Crystal, Space group, System, Theory, Ionization energy [eV]
Ge3O4, Pbam, "(010) surface, 20.9 Å film", DFT (PBEsol), 5.79
ordered Cd₀.₂Hg₀.₈S₀.₂Se₀.₈ (100) surface, I4̄m2, slab thickness = 8.6 Å, DFT-LDA, 5.53